product adduct in the gas-phase ligand-exchange reaction of MoF<sub>5</sub> with SiH<sub>2</sub>Cl<sub>2</sub> to give MoClF<sub>4</sub> and SiH<sub>2</sub>ClF, S = 1/2 by r2SCAN-D4//ωB97X-D3(BJ) (remark: not checked against measurements) -> ΔH_298 with respect to the isolated reactants -74.9 kJ mol⁻¹